First-principles data

| formula | symmetry | functional | result |
|---|---|---|---|
| KTeCl$_{5}$ | Cc, monoclinic | DFT-r2SCAN | net moment 0.00 μB/atom |
| Sc$_{4}$Bi$_{3}$Se | Cmmm, orthorhombic | r²SCAN+rVV10 | volume 25.1 Å³/atom |
| (105) BaSr$_{2}$Ag$_{4}$ surface | Immm, orthorhombic | DFT-r2SCAN | work function 2.82 eV |
| LiLaCl4 | I41/a | r²SCAN+rVV10 | density 3.27 g/cm³; energy above competing phases 23 meV/atom; cohesive energy 4.45 eV/atom |